First-principles data

crystal & functional & remark & per-path rate constant for hopping in the direction with the second-lowest barrier at 25 °C [s⁻¹] & per-path rate constant for hopping in the direction with the second-lowest barrier at 100 °C [s⁻¹] & per-path rate constant for hopping in the direction with the second-lowest barrier at 250 °C [s⁻¹] & per-path rate constant for hopping in the direction with the second-lowest barrier at 400 °C [s⁻¹] \\
\hline
single Pb atom adsorbed on clean AlN(10$\bar{1}$0) & transition-state theory on rev-vdW-DF2 with r2SCAN+rVV10's prefactor & the same calculation in r2SCAN+rVV10 missed its lab check on barriers; assumes that the spin changes freely along the path & 5.5e-09 & 8.9e-05 & 5.6 & 2600 \\
a single Pd adatom on bare GaAs(110) & transition-state theory on HSE06//r2SCAN+rVV10 with r2SCAN+rVV10's prefactor & the same calculation in r2SCAN+rVV10 missed its lab check on barriers; it lies within the top layers, so is no ordinary adatom; the saddle lies beneath the surface & 2.5e-08 & 0.00023 & 7.5 & 2400 \\
isolated Ag(ads) on biaxially strained Cu(110) (ε = −1.5%, compressive) & transition-state theory on r2SCAN+rVV10 & not checked against measurements & 3.4e-05 & 0.086 & 650 & 92000 \\
isolated Cr adatom on Ru(10$\bar{1}$0) & transition-state theory on r2SCAN+rVV10 with PBEsol's prefactor & this method missed its lab check on barriers; the slab's magnetism may be an artefact & 1e-05 & 0.031 & 280 & 43000 \\
single niobium adatom on the bare NiSi(010) surface indexed in the Pnma setting with b as the smallest lattice parameter & transition-state theory on r2SCAN+rVV10 & this method missed its lab check on barriers; the adatom is only metastable, as it can enter the surface; probably depends on the cell's size; the thin slab distorts; the surface is metastable, as it has a lower form & 1e-30 & 4.3e-22 & 3e-12 & 8.6e-07 \\